Computed values

| compound | case | theory | remark | result |
|---|---|---|---|---|
| bare TiN(100) | reaction Mo(NtBu)2(NMe2)2 → Mo(NtBu)2(NMe2)* + NMe2* (Mo(NtBu)2(NMe2)2 = bis(tert-butylimido)bis(dimethylamido)molybdenum) at a full inhibitor layer of butanal (bound by butanal → C4H7O* + ½ H2; 5.6 per nm²), 1.78 nm² cell, gas at 10 Pa | transition-state theory on r2SCAN+rVV10 | not checked against measurements; from a constrained structure, not a true saddle; the inhibitors move aside, over an unknown barrier; with estimated vibrations | log10 of the reaction probability per collision (250 °C) -48.3 |
| bare Ru(0001) | reaction SiH3(nBu) → SiH2(nBu)* + H* (SiH3(nBu) = butylsilane), 1.01 nm² cell, gas at 10 Pa | transition-state theory on optB88-vdW//r2SCAN+rVV10 | r2SCAN+rVV10 missed its lab check on sticking probabilities; an upper limit; no saddle was found | log10 of the reaction probability per collision (250 °C) 0.0 |
| gas-phase reaction NH3 + Si(OCH3)(OSiH3)3 → Si(OH)(OSiH3)3 + CH3NH2 | second reactant: a molecular model of a methoxy group; surface modeled: silica | transition-state theory with Eckart tunneling on ωB97M-V//ωB97X-D3(BJ) | not checked against measurements | log10 of the reaction probability per collision (100 °C, high-pressure limit) -45.5; log10 of the reaction probability per collision (200 °C, high-pressure limit) -36.9; log10 of the reaction probability per collision (300 °C, high-pressure limit) -31.3; log10 of the reaction probability per collision (400 °C, high-pressure limit) -27.3 |
| amorphous MoO3 with 4.1 OH/nm² (model of the native oxide on Mo) | reaction O-H* + Hf(NEtMe)4 → O-Hf(NEtMe)3* + HNEtMe (Hf(NEtMe)4 = tetrakis(ethylmethylamido)hafnium), lateral cell area 1.46 nm², under 10 Pa of gas | transition-state theory on rev-vdW-DF2//r2SCAN+rVV10 | this method missed its lab check on sticking probabilities; an upper limit; no saddle was found; one patch of a glass that a learned potential made | log10 of the reaction probability per collision (250 °C) 0.0 |
| a-Al2O3 with an OH site density of 7.2 sites/nm² | reaction [C2H3O2]* + Mo(C6H6)2 → [C2H3O2]Mo(C6H6)* + C6H6 at a full inhibitor layer of acetic acid (bound by AcOH + OH* → C2H3O2* + H2O; 5.4 per nm²), lateral cell area 1.11 nm², under 10 Pa of gas | transition-state theory on r2SCAN+rVV10 | not checked against measurements; a structure isn't fully relaxed; from a constrained structure, not a true saddle; one patch of a glass that a learned potential made; the reference layer relaxed to a lower form; the slab has a lower form; with estimated vibrations | log10 of the reaction probability per collision (250 °C) -14.1 |
| the gas-phase oxidative addition Co(CO)3 + H2O → CoH(OH)(CO)3 | - | transition-state theory with Eckart tunneling on ωB97M-V//ωB97X-D3(BJ) | this method missed its lab check on rates; may be far slower at low pressure | log10 of the reaction probability per collision (100 °C, high-pressure limit) -17.2; log10 of the reaction probability per collision (200 °C, high-pressure limit) -14.3; log10 of the reaction probability per collision (300 °C, high-pressure limit) -12.4; log10 of the reaction probability per collision (400 °C, high-pressure limit) -11.0 |
| bare W(110) | reaction TaCl5 → TaCl4* + Cl*, 1.13 nm² cell, gas at 10 Pa | transition-state theory on optB88-vdW//r2SCAN+rVV10 | r2SCAN+rVV10 missed its lab check on sticking probabilities; an upper limit; no saddle was found | log10 of the reaction probability per collision (250 °C) 0.0 |
| formation of PtH(NH2)Cl2(CO) from PtCl2(CO) and NH3 by gas-phase oxidative addition | - | transition-state theory with Eckart tunneling on ωB97M-V//ωB97X-D3(BJ) | this method missed its lab check on rates; may be far slower at low pressure; the pair may be trapped as a complex | log10 of the reaction probability per collision (100 °C, high-pressure limit) -11.5; log10 of the reaction probability per collision (200 °C, high-pressure limit) -10.0; log10 of the reaction probability per collision (300 °C, high-pressure limit) -9.0; log10 of the reaction probability per collision (400 °C, high-pressure limit) -8.3 |
| a-TiO2 with an OH site density of 4.1 sites/nm² | reaction O-H* + HfCl4 → O-HfCl3* + HCl at a full inhibitor layer of butanethiol (bound by BuSH + OH* → C4H9S* + H2O; 2.7 per nm²), less one molecule per cell,, lateral cell area 1.46 nm², under 10 Pa of gas | transition-state theory on ωB97M-V//r2SCAN+rVV10 | not checked against measurements; an unconfirmed saddle; one patch of a glass that a learned potential made; with estimated vibrations | log10 of the reaction probability per collision (250 °C) 0.0 |
| abstraction ScBr3(g) + SiH3(g) → ScBr2(g) + SiH3Br(g) | - | transition-state theory with Eckart tunneling on ωB97M-V//ωB97X-D3(BJ) | not checked against measurements; in ωB97M-V at 300 °C it's limited by the products' separation, so only an upper bound; overstated, as the saddle lies below the reactants | log10 of the reaction probability per collision (100 °C, high-pressure limit) -2.9; log10 of the reaction probability per collision (200 °C, high-pressure limit) -2.4; log10 of the reaction probability per collision (300 °C, high-pressure limit) -2.1; log10 of the reaction probability per collision (400 °C, high-pressure limit) -2.0 |
| amorphous Ta2O5 with 4.7 OH per nm² | reaction [C4H9S]* + MoCl5 → Cl* + [C4H9S]MoCl4 at a full inhibitor layer of butanethiol (bound by BuSH + OH* → C4H9S* + H2O; 3.1 per nm²), less one molecule per cell,, 1.27 nm² cell, gas at 10 Pa | transition-state theory on HSE06-D3(BJ)//r2SCAN+rVV10 | not checked against measurements; one patch of a glass that a learned potential made; the slab has a lower form; with estimated vibrations | log10 of the reaction probability per collision (400 °C) 0.0 |
| pristine Cu(111) | reaction [C2H4S]H* + RuO4 → [C2H4S]ORuO2(OH)* at a full inhibitor layer of ethanethiol (bound by EtSH → C2H5S* + ½ H2; 6.1 per nm²), lateral cell area 1.48 nm², under 10 Pa of gas | transition-state theory on rev-vdW-DF2//r2SCAN+rVV10 | not checked against measurements; each molecule is taken to wait as the bound ion; with estimated vibrations | log10 of the reaction probability per collision (250 °C) -7.3 |